Task: estimate the harmonic transition-state theory on optB88-vdW//rev-vdW-DF2 result for the decomposition of surface-bound CH3C(CH2)CHC(CH3)CH2O to surface-bound CH3C(CH)CHC(CH3)CH2O and hydrogen adatom on Ru(10-11) (remark: the same calculation in rev-vdW-DF2 missed its lab check on barriers).
Answer: log10 of the forward rate coefficient in s⁻¹ at 200 °C 9.2, log10 of the forward rate coefficient in s⁻¹ at 300 °C 9.8, log10 of the forward rate coefficient in s⁻¹ at 400 °C 10.2 and log10 of the reverse rate constant in s⁻¹ at 300 °C, per site at unit coverages 4.8

Task: estimate the harmonic transition-state theory on rev-vdW-DF2 result for cyclo[C(CH2CH3)CH2CH2CH2CHCH]_ads → cyclo[C(CH2CH3)CH2CH2CHCHCH]_ads + H_ads at the molybdenum (321) surface (remark: this method missed its lab check on barriers).
Answer: log10 of the forward rate coefficient in s⁻¹ at 200 °C 8.0, log10 of the forward rate coefficient in s⁻¹ at 300 °C 8.9, log10 of the forward rate coefficient in s⁻¹ at 400 °C 9.5 and log10 of the reverse rate constant in s⁻¹ at 300 °C, per site at unit coverages 3.7